Computed values

SrYSe<sub>2</sub>F(100) (P4/nmm, no. 129), thickness t = 4.1 Å
functional: DFT (r2SCAN)
calculated band gap: 1.9 eV

alpha-ZrSi(110), thickness t = 8.3 Å
functional: r2SCAN+SOC
work function: 3.9 eV